First-principles data

aqueous-phase reaction SiF₃-Si(SiH₃)(GeH₃)₂ + F⁻ (Si–Si cleavage, SiGe cluster model), associative pathway, 3 additional explicit waters, etchant concentration 1 mol/L
functional: LC-ωPBE-D3(BJ)/SMD//B3LYP-D4
remark: this method missed its lab check
ΔG(INT1, adduct) at 25 °C relative to separated reactants: -19.9 kJ/mol
Gibbs free energy of TS2 (Si–O bond formation) relative to the separated reactants at 25 °C: 7.4 kJ/mol
ΔG(IM2) relative to isolated reactants (adduct, T = 25 °C): -5.7 kJ/mol
Gibbs energy of the third transition state relative to the separated reactants (Si-Si breaks and H transfer, 25 °C): 48.3 kJ/mol
Gibbs energy at 25 °C of the third reaction intermediate (bond broken, new group bonded to the center) minus that of the separated reactants: 28.9 kJ/mol
G_rel of the product complex (25 °C, reference: infinitely separated reactants): -102.3 kJ/mol

the reaction Ir(acac)3* → Ir(CH3C(O)CHC(CH2)O)(acac)2* + H* on Ir(100), acac: acetylacetonate
functional: RPBE//rev-vdW-DF2
remark: this method puts whole depositions too far uphill
energy change of the surface reaction, each species adsorbed on its own: -0.23 eV

single Al atom adsorbed on the Pt(111) surface at a biaxial tensile strain of 3%
functional: transition-state theory on r²SCAN+rVV10 with PBEsol's prefactor
remark: not checked against measurements; the slab's magnetism may be an artefact
adatom hop rate per path along the easy diffusion direction at 25 °C: 1.2e+08 s⁻¹
adatom hop rate per path along the easy diffusion direction at 100 °C: 1e+09 s⁻¹
adatom hop rate per path along the easy diffusion direction at 250 °C: 1.2e+10 s⁻¹
adatom hop rate per path along the easy diffusion direction at 400 °C: 4.7e+10 s⁻¹

CH₃CH₂I(ads) → C₂H₅(ads) + I(ads) on Ru(0001) with 1.3 nm⁻² of preadsorbed 2,3-dimethylbutadiene, 1.59 nm² cell, dmbd: 2,3-dimethylbutadiene
functional: r²SCAN+rVV10//rev-vdW-DF2
remark: the same calculation in rev-vdW-DF2 missed its lab check on clean surfaces' barriers; the clean surface's cell may differ in width; further bonds break past the saddle
ΔΔE_TS (covered − clean, each vs. gas phase): 0.24 eV

cubic Ag (silver) [Fm3̄m], stretched along [100], otherwise unconstrained
functional: DFT-r2SCAN
remark: past the first instability in r2SCAN
tensile Cauchy stress σ at a strain of 12.5%: 7.13 GPa
tensile Cauchy stress σ at a strain of 15%: 8.47 GPa
tensile Cauchy stress σ at a strain of 17.5%: 9.69 GPa
tensile Cauchy stress σ at a strain of 20%: 10.8 GPa
tensile Cauchy stress σ at a strain of 22.5%: 11.7 GPa
tensile Cauchy stress σ at a strain of 25%: 12.5 GPa

zinc blende ZnS [F4̄3m], sulfur–zinc divacancy, lowest-energy configuration for each charge state
functional: DD-r²SCAN
remark: not checked against measurements
(0/2-) transition level above the valence band: 2.63 eV
pressure coefficient of ε(0/-2) − E_V: -105 meV/GPa
linear pressure coefficient of E_CBM − ε(0/-2): 167 meV/GPa

Cd-doped InAlP₂ (P-4m2, 6.25% of In sites substituted, 6.8×10²⁰ cm⁻³), atomically ordered alloy, neutral dopants on a regular lattice, r2SCAN cell of the dopant-free crystal, SOC off
functional: TASK on r²SCAN geometries
remark: not checked against measurements
E_C at 0.21 of ΓZ minus E_CBM (undoped host): 0.108 eV
change on doping of the conduction-band valley energy at 0.21 from Γ to Z relative to E_C: 0.000 eV
E_R − E_c in the undoped host: 0.103 eV
change on doping in the energy of the conduction valley at R relative to the band edge: 0.005 eV

CuCl bulk phase [F-43m], etch reaction CuCl(s) + NMe3(g) → CuCl(NMe3)(g)
functional: r²SCAN+rVV10
ΔE_rxn per atom removed (overall reaction): 0.50 eV

orthorhombic TiSi₂ (titanium disilicide) [Cmcm], Liᵢ migration, b > c > a
functional: PBEsol on r²SCAN geometries
remark: not checked against measurements
activation energy for migration within the (010) plane: 2.24 eV
activation energy for migration in three dimensions: 2.81 eV
highest saddle-point energy along the Li diffusion path relative to bulk Li: 4.30 eV

ordered Hf₀.₅Zr₀.₅O₂ [Pc], F incorporated on the O sublattice adjacent to N incorporated on the O sublattice, polar orthorhombic phase, Hf and Zr in alternate (001) planes, charge -1, spin 1/2, on the O site with 1 Hf and 2 Zr at a mean 2.11 Å and the O site with 2 Hf and 2 Zr at a mean 2.19 Å, about C1 symmetry, nucleus: Zr with 7 O at 2.08 to 2.21 Å, 3.31 Å from the atom with the most spin
functional: PBEsol on HSE06 geometries
remark: hardly checked against measurements for such a metal; the orbital term is left out, and may be large; the isotropic part lacks core polarization
b(⁹¹Zr) (axial hf coupling, A∥ = a + 2b): -4.79 MHz

aminated monoclinic HfO₂(001) (bridging NH₂: 3.8 nm⁻², bridging OH: 3.8 nm⁻²), P atom (bonded to 3 H, and to Hf of the surface) of intact adsorbed PH3, adsorption density 0.95 nm⁻²
functional: r²SCAN ΔSCF on r²SCAN+rVV10 geometries
remark: not checked against measurements; the surface is metastable, as it has a lower form
P 2p3/2 binding energy shift relative to P bonded to 3 H in gas-phase PH₃: -0.94 eV
initial-state contribution to the phosphorus 2p3/2 chemical shift from phosphorus with 3 bonded hydrogen neighbours in PH₃ vapour: 0.70 eV
final-state term of ΔBE(P 2p3/2) vs. gas-phase PH₃ (reference P bonded to 3 H): -1.64 eV

theta-alumina [C2/m], F incorporated on the O sublattice adjacent to Mg incorporated on the Al sublattice, lowest-energy configuration for each charge state
functional: DFT-r2SCAN
remark: not checked against measurements
lowest principal value of the force dipole tensor at defect charge q = 0 (positive when it dilates the crystal): 4.8 eV
intermediate eigenvalue of the elastic dipole tensor in charge state 0 (positive for lattice expansion): 7.0 eV
maximum eigenvalue of the elastic dipole tensor P_ij for q = 0 (positive = expansive): 9.0 eV